Calculated properties

N on O's site near the interface of SiO2 on the polar faces of GaN, 1.3 Å into the amorphous SiO2 from interface 1, the Ga face, (0001), of GaN against SiO2, at a site bonded to 1 Ga + 1 Si
functional: HSE06
remark: one site in one model; this method missed its lab check
effective correlation energy U (negative for negative-U behavior), charge state 0: 1.08 eV

Al-site Si near the a-Al2O3/a-SiO2 interface, a-Al2O3 side, 4.9 Å from interface 2, site with 5 O nearest neighbors
functional: HSE06
remark: one site in one model; includes a wider rearrangement of the stack; involves a charge at which the stack's own anions bond to each other; this method missed its lab check
effective correlation energy U (negative for negative-U behavior), charge state +2: -0.37 eV